Computed values

Crystal & Space group & Case & Method & Remark & Result \\
\hline
ErCuS2 & Pnma & zirconium dopant on an erbium site (ZrEr) & r2SCAN with HSE06 band edges & further charges may be stable & zero phonon line (hole capture at charge 0) 1.81 eV; relaxation energy (hole capture at charge 0) 0.26 eV; mean phonon energy (hole capture at charge 0) 32 meV; lower bound on the Huang Rhys factor (hole capture at charge 0) 8.0; classical barrier to nonradiative capture (hole capture at charge 0) 2.31 eV; emission peak if radiative (hole capture at charge 0) 1.55 eV \\
wurtzite AlN & P63mc & Ge on Al's site next to Sc on Al's site & HSE06 hybrid DFT & some electrons of Ge_Al–Sc_Al(-2) may be the host's own & transition level above valence band (-1/-2) 5.58 eV; transition level below conduction band (-1/-2) 0.01 eV \\
Al8SiO14 & Pmc2_1 & neutral aluminum-site vacancy (VAl), Wyckoff position 2a at (0, 0.06, 0.13), Al-rich limit & r2SCAN meta-GGA & - & formation energy 10.89 eV \\
(010)-oriented Cs2Al2As2O7 surface & Imm2 & terminated by AlO over As, from the bulk band edges & r2SCAN meta-GGA & - & ionization energy 6.35 eV \\
ZnSnF6 & R-3 & - & r2SCAN with HSE06 band edges & only lower bounds & p type limit above valence band 0.45 eV \\
(101)-oriented PbSe2 surface & I4/mcm & terminated by a half-occupied layer of Pb over Se & r2SCAN+rVV10 & - & outer atoms move out from slab middle (Pb) -0.34 Å \\
BaPdTeO6 & P312 & fluorine dopant on an oxygen site (FO) & HSE06 hybrid DFT & - & transition level above valence band (+1/0) 1.58 eV; transition level below conduction band (+1/0) 1.74 eV; transition level above valence band (0/-1) 2.83 eV; transition level below conduction band (0/-1) 0.48 eV \\
Sr3GeO5 & P4/ncc & strontium-site vacancy (VSr), 8f position, fractional coordinates 0.06, 0.94, 0.25, synthesis conditions most favouring the defect & r2SCAN with HSE06 band edges & - & formation energy with Fermi level in mid gap 0.58 eV \\